Calculated properties

Hf5AlPb2 (I4/mcm), (101) surface, 9.8 Å film by HSE06 → computed bandgap 0.00 eV